WC gives substitutional Mn on the vanadium site (next to 2 Ti, 3 V and 9 W) in trigonal Ti2V5W5 (P3m1, #156) (1/15 substitution) (remark: doubtful: it includes the strain energy of another functional's geometry) a ΔE_sub of -0.20 eV. PBEsol predicts that substitutional Br on the O site (3-fold site) in monoclinic GdNbO4 (1/16 substitution) has a ΔE_sub of 5.02 eV.